Simulation summary

Q: What does DFT-PBEsol give for a zinc substitutional on aluminum (Zn$_{Al}$) (site 1 of 2) in Al$_{2}$B$_{3}$N$_{5}$ [Cm] (sublattice concentration 1/6) (remark: doubtful)?
A: The substitution energy is 3.64 eV.

Task: estimate the DFT-PBEsol result for the (11-20) surface of B2NP [R3m] (10.1 Å film) (remark: doubtful: it includes the strain energy of another functional's geometry).
Answer: surface energy 0.60 J/m2

Task: estimate the DFT-PBE result for the B2 KI(110) surface (t$_{film}$ = 6.1 Å).
Answer: ionization energy 5.12 eV
When KI (Fm-3m) is measured, the ionisation energy is 7.19 eV (photoelectric threshold).

Q: What does DFT-r2SCAN give for neutral germanium on the silicon site (Ge$_{Si}$) (site 3 of 3) in NbTi$_{3}$Si$_{3}$Ge [Pm] (32 atoms/cell)?
A: The density of states within about 0.4 eV of the Fermi level is 0.522 states/eV per atom.

Task: estimate the DFT-PBEsol result for In$_{4}$GaAlN$_{6}$ [Cm] (remark: without LO-TO splitting).
Answer: top optical phonon 661 cm-1

Q: What does PBE+D3(BJ) give for LaZrBr$_{2}$ [R3m]?
A: The volume is 28.8 Å³/atom.

Q: What does r²SCAN+D3(BJ) give for a neutral Te vacancy (next to 1 Hf and 5 Te) in HfTe5 [Cmcm] (36-atom cell)?
A: The mean outward shift of the defect site's first shell of neighbours is -0.100 Å and the largest shift of a host atom is 0.247 Å.

Task: estimate the DFT-PBEsol result for CoNi$_{3}$GeSi$_{3}$ [Imm2].
Answer: density 7.024 g/cm³, mean distance to the nearest neighbour 2.334 Å, lattice constant a 6.201 Å, lattice constant b 6.319 Å, lattice constant c 9.457 Å and mean distance from Ni to its 6 nearest neighbours 2.372 Å

Task: estimate the DFT-PBE result for the B$_{3}$As$_{2}$Sb(100) surface [Imm2] (t$_{film}$ = 3.5 Å).
Answer: electron affinity 3.99 eV

Q: What does DFT-PBE give for the ZrPtSi(010) surface [Pnma] (t$_{film}$ = 3.9 Å)?
A: The mean distance to the nearest neighbour is 2.575 Å, the distance between the film's outermost nuclei is 2.384 Å and the shortest distance between two atoms is 2.493 Å.

Task: estimate the DFT-PBE result for WMoSb$_{2}$ [P$\bar{6}$m2] (remark: without LO-TO splitting).
Answer: top optical phonon 234 cm-1

Task: estimate the DFT-PBEsol result for the (10-10) surface of Pt2Al3 [P-3m1] (10.9 Å film).
Answer: surface energy 2.14 J/m2

Task: estimate the DFT-PBEsol result for Li$_{2}$La$_{2}$Ge$_{3}$ [Cmcm].
Answer: computed band gap 0.00 eV

Task: estimate the DFT-PBEsol result for Mg4AlInB12 [Immm].
Answer: volume 9.5 Å³/atom

Task: estimate the PET-MAD-S 1.6 (machine-learned potential) result for Ta4MoWC2N4 [Cm].
Answer: bulk modulus 287 GPa

Task: estimate the PBE+D3(BJ) result for a nanosheet of Ga$_{2}$SeS [P3m1] (number of layers: 3).
Answer: computed smallest direct gap 1.387 eV

Task: estimate the optB88-vdW result for a selenium substitutional on arsenic (Se$_{As}$) (site 4 of 4) in GaAlAs$_{2}$ [P1] (sublattice concentration 1/16).
Answer: computed widest gap near the Fermi level 0.985 eV and computed gap between filled and empty levels 0.000 eV

Task: estimate the DFT-PBEsol result for a neutral Ge vacancy (site 5 of 9) in Ge3Si [P3m1] (36-atom cell, Ge-rich) (remark: doubtful: it includes the strain energy of another functional's geometry).
Answer: defect formation energy 2.52 eV

Q: What does DFT (LDA) give for the MnZnSe$_{2}$(11$\bar{2}$0) surface [P3m1] (t$_{film}$ = 4.0 Å)?
A: The net moment is 1.25 μB/atom.

Task: estimate the DFT-PBEsol result for Mg$_{2}$CdZn$_{3}$O$_{6}$ [Pmmm].
Answer: computed band gap 0.86 eV

Task: estimate the r²SCAN+SOC result for a (110) slab of LaSe (thickness t ≈ 8 Å).
Answer: work function 2.35 eV

Q: What does DFT-PBEsol give for TiVSi$_{4}$ [Amm2]?
A: The volume is 13.3 Å³/atom.

Q: What does DFT (LDA) give for a nanosheet of SnCuO$_{2}$ [P4mm] (number of layers: 3) (remark: doubtful)?
A: The density of states within about 0.2 eV of the Fermi level is 0.315 states/eV per atom.

Task: estimate the optB88-vdW result for a neutral germanium vacancy (V$_{Ge}$) (site 1 of 3) in SnSi$_{3}$CGe$_{3}$ [R3m] (32 atoms/cell).
Answer: density of states within about 0.4 eV of the Fermi level 0.190 states/eV per atom

Q: What does DFT-PBEsol give for In$_{3}$GaN$_{4}$ [P3m1]?
A: The computed band gap is 0.00 eV.

Task: estimate the PBEsol+D3 result for a nanosheet of α-SnO (1 layer thick).
Answer: ionization energy 5.27 eV
As measured, SnO (P4/nmm) has an ionisation energy of 4.65 eV (film, p-type, measured in air, photoelectron spectroscopy in air).

Task: estimate the WC result for neutral germanium on the tin site (Ge$_{Sn}$) in SnGe$_{2}$Si$_{5}$ [R3m] (32-atom cell, μ$_{i}$ = μ$_{i}$(pure element)) (remark: doubtful: it includes the strain energy of another functional's geometry).
Answer: defect formation energy -0.37 eV

Q: What does DFT-PBE give for the Co$_{2}$CdSi(110) surface [P4/mmm] (t$_{film}$ = 7.9 Å)?
A: The mean distance to the nearest neighbour is 2.421 Å, the distance between the film's outermost nuclei is 6.450 Å and the shortest distance between two atoms is 2.280 Å.

Q: What does DFT-PBEsol give for a selenium substitutional on carbon (Se$_{C}$) in TaWCN [Pmm2] (sublattice concentration 1/8)?
A: The lattice constant a is 2.878 Å, the lattice constant b is 2.954 Å, the lattice constant c is 5.116 Å, the mean distance from the doped site to its 6 nearest neighbours is 2.372 Å and the change in volume per atom is 3.527 %.

Q: What does DFT-PBEsol give for the VW$_{3}$(010) surface [Cmmm] (t$_{film}$ = 8.9 Å)?
A: The work function is 4.88 eV.

Task: estimate the PBE+D3(BJ) result for a nanosheet of Ta$_{2}$ZnS$_{4}$ [P$\bar{3}$m1] (number of layers: 2).
Answer: work function 5.28 eV

Q: What does DFT (LDA) give for L12 Ni$_{3}$Fe [Pm$\bar{3}$m] (remark: doubtful)?
A: The density of states within about 0.2 eV of the Fermi level is 0.757 states/eV per atom.